Simulation summary

PBEsol gives a neutral Nb-on-Co antisite defect (NbCo) (next to 6 Co, 2 Nb, 2 Ni and 2 Ta) in tetragonal TaNbCo5Ni (P4/mmm, #123) (32-atom cell, from the pure elements) a formation energy of 1.6 eV.